First-principles data

| Formula | Space group | Functional | Hill-averaged shear modulus GH [GPa] | Hill Young's modulus EH [GPa] | C11 [GPa] | C12 [GPa] | C44 [GPa] | Hill-averaged Poisson ratio |
|---|---|---|---|---|---|---|---|---|
| LiHfPtGa | F-43m | MACE-MPA-0 (machine-learned potential) | 62.20 | 165.9 | 203.0 | 148.1 | 106.5 | 0.334 |